PBE predicts that the (100) surface of GaAl4As5 (space group Imm2) (8.0 Å film) has an ionization potential of 5.28 eV.
HSE06@PBE predicts that a two-dimensional crystal of BiS3Sb (space group No. 62) (2 ML) has an ionization potential of 5.92 eV.